We ran DFT (r2SCAN) on CaMoO7W in P1 and found that its bulk elastic modulus is 68 GPa.